First-principles data

Q: What does r2SCAN with HSE06 band edges give for Ti vacancy in Ti2Rh2SbAs (space group Pm) (site 1b at 0.63 0.5 0.88) (remark: further charges may be stable)?
A: The zero-phonon line (ZPL) for electron capture at q = -3 is 0.87 eV, the E_rel (e⁻ capture at q = -3) is 0.11 eV, the emission peak energy for radiative electron capture in charge state -3 is 0.76 eV and the PL FWHM (300 K, electron capture, initial charge -3) is 0.18 eV.

Q: What does hybrid DFT (HSE06) give for an yttrium interstitial (Y_i) in beta-YF3?
A: The acceptor ionization energy (0/-) is 9.46 eV, the E_CBM - E(0/-) is 0.78 eV, the E(-/2-) - E_VBM is 9.49 eV, the E_CBM - E(-/2-) is 0.75 eV, the E(2-/3-) - E_VBM is 9.91 eV and the E_CBM - E(2-/3-) is 0.33 eV.

Task: estimate the hybrid DFT (HSE06) result for interstitial N in Zr3O3N2 (space group Cm) (remark: further charges may be stable).
Answer: E(-/3-) - E_VBM 2.64 eV and E_CBM - E(-/3-) 1.24 eV

Q: What does r2SCAN+U give for the (10-1) surface of Mn(PO4)F (space group P-1) (ending in O over PO)?
A: The change in distance of the outermost O atoms from the slab midplane on relaxation is 0.18 Å.

Q: What does DFT (r2SCAN) give for the (115) surface of Sr5Rh14B10 (space group Fmmm) (ending in Sr over 3 B)?
A: The change in distance of the outermost Sr atoms from the slab midplane on relaxation is 0.20 Å.

Task: estimate the hybrid DFT (HSE06) result for the (0001) CaCd2P2 surface (space group P-3m1) (Cd-terminated, with P beneath, from the bulk band edges).
Answer: electron affinity χ 2.64 eV

Task: estimate the hybrid DFT (HSE06) result for C on Ga's site next to interstitial F in wurtzite GaN (space group P63mc) (remark: C_Ga–F_i can rearrange into a lower defect; F_i can rearrange into a lower defect).
Answer: binding energy for Fermi level in the middle of the gap (positive = bound) 1.51 eV, binding energy for Fermi level at the conduction band minimum (positive = bound) 1.51 eV and binding energy for neutral defects (positive = bound) 4.03 eV

Q: What does DD-RSH-CAM give for a nitrogen dopant on an oxygen site (N_O) in Sr2Sc2(B2O5)(BO3)2 (space group P-1) (position 1a, x/a = 0, y/b = 0, z/c = 0)?
A: The acceptor ionization energy (0/-) is 4.10 eV and the E_CBM - E(0/-) is 4.60 eV.

Q: What does DFT (r2SCAN) give for the (001) monoclinic BaBiO3 surface (space group C2/m) (terminated by half a layer of Bi, with 2 O beneath)?
A: The isotropic part of the surface stress tensor (positive for tension) is 0.6 N/m.

Q: What does r2SCAN+rVV10 with HSE06 band edges give for a rhodium-site vacancy (V_Rh) in RhGeTe3 (space group R-3) (remark: further charges may be stable)?
A: The unpaired electron count at charge -1 is 0.00 and the unpaired electron count at charge -2 is 1.

Q: What does PBE0 give for the carbon–hydrogen complex (C_N–H_i) in β-Si3N4?
A: The binding energy for (C_N-H_i)²⁺ formed from C_N⁺ + H_i⁺ (positive = bound) is -0.84 eV, the binding energy for (C_N-H_i)⁰ formed from C_N⁻ + H_i⁺ (positive = bound) is 2.20 eV and the binding energy for (C_N-H_i)²⁻ formed from C_N⁻ + H_i⁻ (positive = bound) is -0.35 eV.

Q: What does DFT (r2SCAN) give for the (001) β-BiTaO4 surface (O-terminated, with Bi, O, O, Ta and O beneath, from the bulk band edges)?
A: The electron affinity χ is 2.92 eV.

Q: What does hybrid DFT (HSE06) give for a nitrogen dopant on an oxygen site (N_O) in wurtzite ZnO (remark: the host may rearrange around N_O(+3))?
A: The metastable E(3+/2+) - E_VBM is 0.79 eV and the metastable E_CBM - E(3+/2+) is 1.74 eV.

Q: What does r2SCAN with HSE06 band edges give for a gadolinium dopant on a copper site (Gd_Cu) in CuAu-ordered CuAlS2 (defect formation energy minimized over growth conditions) (remark: further charges may be stable)?
A: The formation energy for EF in the middle of the band gap is 3.38 eV.

Task: estimate the r2SCAN with HSE06 band edges result for a silicon-site vacancy (V_Si) in SrSiO3 (space group P-1) (Wyckoff position 2i (0.38, 0.66, 0.71)) (remark: further charges may be stable).
Answer: E(2+/+) - E_VBM 0.71 eV, E_CBM - E(2+/+) 5.48 eV, E(+/0) - E_VBM 1.63 eV, donor ionization energy (+/0) 4.56 eV, acceptor ionization energy (0/-) 1.72 eV and E_CBM - E(0/-) 4.47 eV

Task: estimate the DD-RSH-CAM result for an oxygen-site vacancy (V_O) in Sr6CaHf(BO3)6 (space group R-3) (frac. coords [0.01, 0.26, 0.19], Wyckoff symbol 18f).
Answer: E(2+/0) - E_VBM 5.52 eV, E_CBM - E(2+/0) 3.04 eV, acceptor ionization energy (0/-) 7.52 eV, E_CBM - E(0/-) 1.05 eV, E(-/2-) - E_VBM 7.94 eV and E_CBM - E(-/2-) 0.63 eV

Task: estimate the DFT (r2SCAN) result for the (010) surface of Rb2C2O4 (space group Pbam) (ending in RbO over C).
Answer: change in distance of the outermost Rb atoms from the slab midplane on relaxation -0.12 Å and change in distance of the outermost O atoms from the slab midplane on relaxation -0.01 Å

Q: What does PBE0 give for Ba on Hf's site next to Ta on Hf's site in monoclinic HfO2 (space group P21/c)?
A: The E(-/2-) - E_VBM is 5.36 eV and the E(2-/3-) - E_VBM is 6.03 eV.

Q: What does DFT (r2SCAN) give for the (011) Pb6CdTeO10 surface (space group C222_1) (terminated by 2 Pb (out of Pb2O2), with 2 O (out of Pb2O2) and PbO beneath)?
A: The filled surface-state position with respect to the VB maximum is 0.14 eV and the isotropic part of the surface stress tensor (positive for tension) is 0.2 N/m.

Q: What does r2SCAN with HSE06 band edges give for a copper interstitial defect (Cu_i) in SiO2 (space group C222_1) (defect formation energy minimized over growth conditions)?
A: The formation energy for EF in the middle of the band gap is 2.16 eV.

Q: What does r2SCAN+rVV10 with HSE06 band edges give for a hydrogen interstitial defect (H_i) in B1 SrTe (defect formation energy minimized over growth conditions) (remark: further charges may be stable)?
A: The formation energy for EF in the middle of the band gap is 2.22 eV.

Q: What does r2SCAN+rVV10 with HSE06 band edges give for Si on N's site in C9H10N4S2 (space group P-1) (site 2i at 0.28 0.49 0.97, in equilibrium with the phases into which the crystal would decompose)?
A: The formation energy (charge +1, Fermi level at VBM) is 4.58 eV, the formation energy (charge 0, Fermi level at VBM) is 5.75 eV and the formation energy (charge -1, Fermi level at VBM) is 8.16 eV.

Task: estimate the DFT (r2SCAN) result for the (110) surface of diamond cubic Si (space group Fd-3m) (ending in Si over Si).
Answer: isotropic part of the surface stress tensor (positive for tension) 0.2 N/m

Q: What does hybrid DFT (HSE06) give for Ti on Ga's site next to a vacancy of Ga in beta-Ga2O3 (space group C2/m) (remark: v_Ga(+2) can rearrange into a lower defect; the host may rearrange around v_Ga(+2); v_Ga can rearrange into a lower defect)?
A: The binding energy for Fermi level at the host's own trapped hole's level (positive = bound) is -1.46 eV.

Q: What does hybrid DFT (HSE06) give for the (0001) GaAlO3 surface (space group R32) (Al-terminated, with 3 O beneath, from the bulk band edges)?
A: The electron affinity χ is 1.36 eV.

Task: estimate the hybrid DFT (HSE06) result for a random solid solution of MgTe0.75Se0.25 (space group P6_3mc).
Answer: computed bandgap energy 3.16 eV

Q: What does r2SCAN with HSE06 band edges give for a boron-site vacancy (V_B) in YBS3O12 (space group C2/c) (remark: further charges may be stable)?
A: The unpaired electron count at charge +2 is 1, the unpaired electron count at charge +1 is 0.00, the unpaired electron count at charge -1 is 0.00, the unpaired electron count at charge -2 is 1 and the unpaired electron count at charge -3 is 0.00.

Q: What does DD-RSH-CAM give for a silicon dopant on an aluminum site (Si_Al) in CuAlTeSe (space group Cc)?
A: The E(+/0) - E_VBM is 1.76 eV, the donor ionization energy (+/0) is 0.96 eV, the acceptor ionization energy (0/-) is 1.81 eV and the E_CBM - E(0/-) is 0.91 eV.

Task: estimate the r2SCAN with HSE06 band edges result for a nitrogen interstitial (N_i) in Sr7GeN6 (space group Pbcn) (remark: further charges may be stable).
Answer: 0–0 transition energy for hole capture starting from charge state 0 1.37 eV, Franck–Condon relaxation energy on hole trapping by the 0 charge state 0.65 eV, average vibrational quantum for hole capture by a center of charge 0 78 meV, classical barrier for nonradiative hole capture in charge state 0 0.20 eV, Eem (radiative h⁺ capture, initial charge 0) 0.72 eV and emission bandwidth at 300 K for hole capture by a center of charge 0 0.56 eV

Q: What does r2SCAN with HSE06 band edges give for a fluorine-site vacancy (V_F) in Ba2InO3F (space group P4/nmm) (remark: further charges may be stable)?
A: The E(+/0) - E_VBM is 2.66 eV, the donor ionization energy (+/0) is 0.96 eV, the acceptor ionization energy (0/-) is 3.28 eV and the E_CBM - E(0/-) is 0.34 eV.

Q: What does r2SCAN+rVV10 give for a random solid solution of B0.75Ga0.25N (space group P6_3/mmc) (remark: The cell didn't keep the structure that is given, since its atoms moved up to 1.3 Å from their sites, so its values are those of a distorted form)?
A: The average B–N bond length is 1.47 Å and the average Ga–N bond length is 1.83 Å.

Task: estimate the DFT (r2SCAN) result for a random solid solution of Mn0.75Ta0.25CoGe (space group Pnma).
Answer: E_form -0.23 eV per atom